{"compound": "CuCrO2", "space_group": "C2/m", "system": "neutral H interstitial, 32-atom cell, from the pure elements", "method": "DFT-r2SCAN", "remark": "doubtful: it includes the strain energy of another functional's geometry", "energy of formation [eV]": 0.94}
{"compound": "Cl4H2O2Rb2Se", "space_group": "Cmc21", "system": "neutral hydrogen self-interstitial, supercell size: 44 atoms, reference: pure elements", "method": "DFT (LDA)", "remark": "doubtful: it includes the strain energy of another functional's geometry", "energy of formation [eV]": -0.19}
{"compound": "GeSi7", "space_group": "Pmma", "system": "neutral silicon vacancy (site 5 of 5), in the silicon-rich limit, using a cell of 32 atoms", "method": "DFT-PBEsol", "energy of formation [eV]": 3.24}
{"compound": "AgAl6Ca", "space_group": "P4/mmm", "system": "neutral aluminum-on-calcium antisite, supercell size: 32 atoms, reference: pure elements", "method": "DFT-HSE06", "remark": "doubtful: it includes the strain energy of another functional's geometry", "energy of formation [eV]": 2.56}
{"compound": "InN2Zr4", "space_group": "Cmcm", "system": "neutral nitrogen vacancy, supercell size: 28 atoms, reference: pure elements", "method": "PET-OMat-S (machine-learned potential)", "energy of formation [eV]": 3.97}
{"compound": "Mo3Ti", "space_group": "Cmmm", "system": "neutral titanium-on-molybdenum antisite (next to 6 Mo and 2 Ti), in the molybdenum-rich limit, using a cell of 36 atoms", "method": "PET-OMAD-S (machine-learned potential)", "energy of formation [eV]": 0.07}
{"compound": "FH4Na5", "space_group": "R-3m", "system": "neutral sodium vacancy (site 3 of 3), supercell size: 30 atoms, reference: pure elements", "method": "r2SCAN+D4", "energy of formation [eV]": 3.53}
{"compound": "CsNa2P", "space_group": "Pmmn", "system": "neutral Na interstitial, 32-atom cell, from the pure elements", "method": "DFT-r2SCAN", "energy of formation [eV]": 1.43}
{"compound": "O3SiSn", "space_group": "R-3", "system": "neutral tin vacancy, supercell size: 30 atoms, reference: pure elements", "method": "DFT-PBEsol", "energy of formation [eV]": 4.78}
{"compound": "AlIn3O8Zn2", "space_group": "R-3m", "system": "neutral zinc vacancy, supercell size: 28 atoms, reference: pure elements", "method": "DFT-r2SCAN", "energy of formation [eV]": 6.67}
{"compound": "LaP2Y", "space_group": "P4/mmm", "system": "neutral lanthanum vacancy, supercell size: 32 atoms, reference: pure elements", "method": "PET-OMat-S (machine-learned potential)", "energy of formation [eV]": 6.61}
{"compound": "Mg5ZnO6", "space_group": "P-3m1", "system": "neutral Mg vacancy (site 2 of 3), 48-atom cell, from the pure elements", "method": "DFT-PBEsol", "energy of formation [eV]": 8.46}
{"compound": "Nb5Mo4Al", "space_group": "P4/mmm", "system": "neutral H interstitial, 40-atom cell, from the pure elements", "method": "DFT-HSE06", "remark": "doubtful: it includes the strain energy of another functional's geometry", "energy of formation [eV]": -0.28}
{"compound": "AgLa2Rh4Sb3", "space_group": "P-4m2", "system": "neutral lanthanum-on-rhodium antisite (site 2 of 3), supercell size: 30 atoms, reference: pure elements", "method": "vdW-DF3-opt2", "remark": "doubtful: it includes the strain energy of another functional's geometry", "energy of formation [eV]": 1.45}
{"compound": "InN8Sc6Y", "space_group": "P4/mmm", "system": "neutral scandium vacancy (site 3 of 3), supercell size: 32 atoms, reference: pure elements", "method": "DFT-PBEsol", "remark": "doubtful", "energy of formation [eV]": 9.47}
{"compound": "Hg2MgTe6Zn3", "space_group": "P3m1", "system": "neutral tellurium vacancy (site 5 of 6), supercell size: 48 atoms, reference: pure elements", "method": "WC", "remark": "doubtful: it includes the strain energy of another functional's geometry", "energy of formation [eV]": 2.41}
{"compound": "AlCu2Ni3", "space_group": "P-3", "system": "neutral nickel-on-aluminum antisite, supercell size: 36 atoms, reference: pure elements", "method": "DFT-HSE06", "remark": "doubtful: it includes the strain energy of another functional's geometry", "energy of formation [eV]": 0.38}
{"compound": "F6KRb2Y", "space_group": "P21/c", "system": "neutral fluorine vacancy (site 2 of 3), supercell size: 40 atoms, reference: pure elements", "method": "r2SCAN+rVV10", "remark": "doubtful: it includes the strain energy of another functional's geometry", "energy of formation [eV]": 6.68}
{"compound": "ZnGa2S2Te2", "space_group": "P1", "system": "neutral Ga-on-Zn antisite, 35-atom cell, from the pure elements", "method": "DFT (LDA)", "remark": "doubtful: it includes the strain energy of another functional's geometry", "energy of formation [eV]": 0.97}
{"compound": "GeSi5", "space_group": "R3", "system": "neutral germanium vacancy (site 2 of 2), in the silicon-rich limit, using a cell of 48 atoms", "method": "DFT-HSE06", "remark": "doubtful: it includes the strain energy of another functional's geometry", "energy of formation [eV]": 4.43}
{"compound": "Al2CaPt3", "space_group": "P6/mmm", "system": "neutral platinum vacancy, supercell size: 36 atoms, reference: pure elements", "method": "DFT-r2SCAN", "energy of formation [eV]": 2.56}
{"compound": "CuGaPt2", "space_group": "I4/mmm", "system": "neutral copper-on-platinum antisite, supercell size: 32 atoms, reference: pure elements", "method": "TM", "remark": "doubtful: it includes the strain energy of another functional's geometry", "energy of formation [eV]": 0.75}
{"compound": "Cu5Pt7", "space_group": "Pmm2", "system": "neutral platinum vacancy (site 5 of 5), in the copper-rich limit, using a cell of 36 atoms", "method": "DFT-r2SCAN", "energy of formation [eV]": 1.15}
{"compound": "Ba3Ca", "space_group": "Fm-3m", "system": "neutral Ba vacancy (next to 4 Ba and 4 Ca), 32-atom cell, Ba-rich", "method": "DFT-PBEsol", "energy of formation [eV]": 0.85}
{"compound": "Cd3HgSe2Te2", "space_group": "Amm2", "system": "neutral selenium-on-mercury antisite, supercell size: 32 atoms, reference: pure elements", "method": "r2SCAN+rVV10", "energy of formation [eV]": 1.61}
{"compound": "Ta4Nb4CN3", "space_group": "P3m1", "system": "neutral C-on-N antisite (site 3 of 3), 48-atom cell, from the pure elements", "method": "DFT-r2SCAN", "energy of formation [eV]": 0.51}
{"compound": "Pb2Ti4O9F2", "space_group": "C2/m", "system": "neutral O vacancy (site 3 of 5), 34-atom cell, from the pure elements", "method": "DFT-r2SCAN", "remark": "doubtful", "energy of formation [eV]": 5.64}
{"compound": "TiTaSi4", "space_group": "F222", "system": "neutral Ti-on-Si antisite (10-fold site), 36-atom cell, from the pure elements", "method": "DFT-r2SCAN", "energy of formation [eV]": 0.74}
{"compound": "Hf2TiVO8", "space_group": "Pmmm", "system": "neutral O vacancy (next to 2 Hf and 1 V), 36-atom cell, from the pure elements", "method": "DFT-r2SCAN", "remark": "doubtful", "energy of formation [eV]": 5.23}
{"compound": "Cu3Ga4InO8", "space_group": "Pmm2", "system": "neutral indium-on-gallium antisite (site 1 of 2), supercell size: 32 atoms, reference: pure elements", "method": "DFT-HSE06", "remark": "doubtful: it includes the strain energy of another functional's geometry", "energy of formation [eV]": 1.66}
{"compound": "Hf3Ir12Sc", "space_group": "P4/mmm", "system": "neutral interstitial hydrogen, supercell size: 32 atoms, reference: pure elements", "method": "vdW-DF2", "remark": "doubtful: it includes the strain energy of another functional's geometry", "energy of formation [eV]": 0.69}
{"compound": "Cu2Sc5", "space_group": "C2/c", "system": "neutral copper-on-scandium antisite (next to 2 Cu), in the copper-rich limit, using a cell of 28 atoms", "method": "DFT-PBEsol", "remark": "doubtful: it relaxed to a cell whose proportions differ from the given one's by over 8%", "energy of formation [eV]": 0.27}